When layered hexagonal (held flat) GaN with Sr on 8.33% of the cation sites and Si on 8.33% of the cation sites (stress-free, one quasi-random Ga40Sr4Si4N48 cell) is calculated with r²SCAN (remark: not checked against measurements), the total energy difference with respect to the wurtzite phase is 465.2 meV per formula unit.
When rock salt GaN with Ca on 12.5% of the cation sites and Sn on 12.5% of the cation sites (stress-free, one quasi-random Ga36Ca6Sn6N48 cell) is calculated with LDA (remark: the same calculation in r2SCAN+rVV10 missed its lab check), the total energy difference with respect to the wurtzite phase is 536.1 meV per formula unit.